First-principles data

compound; symmetry; case; method; remark; result
H-covered In0.5Ga0.5P(001)-2×2; -; "band of the umbrella of CH3 bonded to Zn (one mode per cell) at the reacting site after the step Zn(CH3)2(g) + H* → ZnCH3* + CH4(g) (at a surface P atom; with one H on each dimer), 1.3 nm² cell"; rev-vdW-DF2; the product may have lower forms; harmonic vibrational wavenumber ν̃ 1152 cm-1
a-InGaO (In:Ga = 1:2); -; "In atom (bonded to 6 O; 2.45 Å from the defect) at an O vacancy holding two H (charge +2; as one H on metal and a hydroxyl; the missing O was bonded to 2 In and 1 Ga; nearest metals Ga at 1.9 Å, In at 2.7 Å, Ga at 3.0 Å, Ga at 3.2 Å and In at 3.4 Å)"; LAK on r2SCAN geometries; "such values missed their lab check, which had only other elements; a learned potential made the glass"; ¹¹⁵In NQCC (C_Q) -131 MHz
interstitial H atom in the vicinity of the a-Al2O3/a-Si3N4 interface; -; depth of 4.0 Å in amorphous Si3N4 from interface 2, 1 N neighbor(s) in charge state +1, 1 N neighbor(s) in charge state -1; TASK; "one site in one model; the H stays a proton, with its electrons on the stack's own atoms; the same calculation in HSE06 missed its lab check"; +1/-1 trap level above the valence band edge of amorphous Si3N4 2.29 eV
bare Si0.5Ge0.5(100), with buckled dimers (p(2×2)); -; etch step PF3(g) → F (on 1 Si) + PF2 (on 1 Ge) (PF3 breaking its P-F bond), 1.22 nm² cell; RPBE//r2SCAN+rVV10; "not checked against measurements; a higher saddle may lie on the way; one random arrangement of the alloy"; "forward barrier from the adsorbed state 0.65 eV; TS energy relative to isolated reactants 0.46 eV; reverse barrier 1.35 eV"
Si-H bond oxidation by H2O2 together with HF in water, with the Si(OSiH3)2(SiH3)-H cluster representing silicon's native oxide; -; stepwise oxidation by 1 molar preassociated etchant with 3 added explicit waters; ωB97M-V/C-PCM//B3LYP-D4; this method missed its lab check; "reactant-complex free energy at 25 °C, referenced to the free reactants 36.9 kJ mol⁻¹; relative Gibbs energy of the intermediate adduct (25 °C, separated reactants taken as zero) 73.4 kJ mol⁻¹; second transition-state free energy at 25 °C for oxygen–hydrogen bond formation with hydrogen transfer and cleavage of the Si–H and O–O bonds, referenced to infinitely separated reactants 136.0 kJ mol⁻¹; Gibbs free energy of the product complex relative to the separated reactants at 25 °C -431.0 kJ mol⁻¹"
cubic magnesia (MgO); Fm-3m, No. 225; Li–Li defect pair (Li_Mg–Li_Mg), charge 0, spin 1, about D2h symmetry, nucleus: O with 4 Mg at 2.09 to 2.12 Å and 2 Li at 2.38 to 2.39 Å, with the most spin, mean of 2 alike; PBEsol on HSE06 geometries; "HSE06, which gave the structure, may spread the hole too far; not a gapped ground state in this method"; "¹⁷O isotropic hyperfine coupling constant -7.97 MHz; ¹⁷O anisotropic HFCC A_aniso (A∥ = A_iso + 2A_aniso) -25.4 MHz; ¹⁷O CQ -5.95 MHz; ∫(ρ↑ − ρ↓) dV over the atom's Voronoi cell 0.439 electrons"
reaction Cu(hfac)(vtms)(g) + 7/2 N2O(g) → Cu(s) + vtms(g) + 5/4 CF4(g) + 7/4 CO2(g) + 2 CO(g) + 7/2 N2(g) + HF(g); -; hfac: hexafluoroacetylacetonate, vtms: vinyltrimethylsilane, SiC5H12; ωB97M-V with measured sublimation enthalpies; this method missed its lab check; ΔH_rxn(298 K) -10.68 eV
bilayer of GaSe-type Ga2SSe (Se-Ga-Ga-S from the bottom) on ZrS2 in AbC BaaB stacking; -; stacking order: bottom → top, anions: uppercase, in-plane lattices: strained to match; r2SCAN+rVV10; not checked against measurements; "energy of the top of the valence band measured from the vacuum level on the upper side, at 0.21 of the distance from Γ to K -6.288 eV; fraction of the VBM probability density in layer 1 from the bottom 8 %; fraction of the VBM probability density in layer 2 from the bottom 92 %; E_CBM at M w.r.t. the vacuum above the top surface -5.515 eV; CBM weight on layer 1 from the bottom 99 %; CBM weight on layer 2 from the bottom 1 %"
a-InZnO (In:Zn = 1:2); -; "O atom (bonded to 2 In and 2 Zn; 3.32 Å from the defect) at an O vacancy (charge +2; the missing O was bonded to 1 In and 3 Zn; nearest metals Zn at 2.3 Å, In at 2.4 Å, Zn at 2.8 Å, Zn at 2.9 Å and Zn at 3.0 Å)"; r2SCAN; "such values missed their lab check; a learned potential made the glass"; "¹⁷O quadrupole coupling constant (C_Q) 1.55 MHz; electric-field-gradient (EFG) asymmetry η 0.29"
F-terminated Si(100)-(2×1) (one F per dimer atom); -; "C atom (in CO2; bonded to 2 O, and to Si of the surface) of reacted CO2 (inserted into a surface Si-Si bond), adsorbed at an areal density of 0.85/nm²"; r2SCAN ΔSCF on r2SCAN+rVV10 geometries; "not checked against measurements; other products may be lower"; C 1s binding-energy shift excluding final-state relaxation, relative to C coordinated to 2 O in gaseous CO2 -0.02 eV
amorphous In-Zn oxide (In:Zn = 2:1); -; O atom (neighbours In at 2.18 Å (which has 6 O), In at 2.18 Å (5 O), In at 2.19 Å (6 O), In at 2.30 Å (6 O)), defect-free, quenched sample 1, 1 eV broadening, energy scale calibrated to ZnO's measured peak; LAK with a full core hole on r2SCAN geometries; "not checked against measurements; a learned potential made the glass"; "X-ray absorption cross-section σ at O K-edge peak 1 of 2 1.47 Mb; X-ray absorption cross-section σ at the 2nd of 2 O K-edge peaks 0.60 Mb"
monoclinic ZrO2; P21/c; Ti on Zr's site next to Y on Zr's site, charge 0, spin 1/2, about C1 symmetry, nucleus: O with 3 Zr at 2.06 to 2.15 Å, 2.7 Å from the atom with the most spin; DD-PBE0 on HSE06 geometries; a lower, rearranged state exists; "¹⁷O isotropic hyperfine coupling constant -4.72 MHz; ¹⁷O anisotropic HFCC A_aniso (A∥ = A_iso + 2A_aniso) -5.26 MHz; ¹⁷O CQ 0.60 MHz; ∫(ρ↑ − ρ↓) dV over the atom's Voronoi cell 0.029 electrons"
Si adlayer on the Rh(100) surface; -; slab cell with a surface area of 1.16 nm²; rev-vdW-DF2; at best metastable in rev-vdW-DF2; "work function at a coverage of 16.3 per nm² 4.84 eV; mean atoms-in-molecules (Bader) net charge per adsorbate at 16.3 per square nanometre 0.42 e"
monoclinic HfO2; P21/c; Ca on Hf's site next to S on O's site, charge +1, spin 1/2, on the O site with 3 Hf at a mean 2.08 Å, about C1 symmetry, nucleus: S with 1 O at 1.64 Å, 2 Hf at 2.50 to 2.60 Å and 1 Ca at 2.68 Å, part of the defect and with the most spin; HSE06; "this charge is never the stable one; the sign means little, as η is near 1"; "³³S quadrupolar coupling constant CQ -48.3 MHz; EFG asymmetry (Vxx − Vyy)/Vzz 0.91"
amorphous SiO2 with 4.1 × 10¹⁴ OH groups/cm²; -; "reaction O-H* + O-Al(OH)2* → (O)2Al(OH)* + H2O (condensation; following O-H* + AlMe3 → O-AlMe2* + CH4 and then O-AlMe2* + H2O → O-AlMe(OH)* + CH4 and then O-AlMe(OH)* + H2O → O-Al(OH)2* + CH4; the grafted Al is bonded to one O and one OH of the surface), A_cell = 1.45 nm²"; rev-vdW-DF2//r2SCAN+rVV10; "not checked against measurements; one patch of a glass that a learned potential made"; "reaction energy to the separated products 1.49 eV; reaction energy to the separated products, at the best site found 1.22 eV; reaction energy excluding product desorption 0.05 eV; gaseous product desorption energy 1.44 eV"
gas-phase protolysis W((CH3)3CN)2(N(CH3)2)2 + HCOOH → W((CH3)3CN)2(N(CH3)2)(HCOO) + HN(CH3)2; -; -; ωB97X-D3(BJ); -; "W–N interatomic distance for the bond that reacts in the first reactant 1.97 Å; Mayer bond order of the reacting W-N bond in the first reactant 1.06; Hirshfeld charge q_W in reactant 1 0.65 e; d(H–O) of the reacting bond in the second reactant 0.97 Å; Mayer bond order (MBO) of the reactive H–O bond in the second reactant 0.95"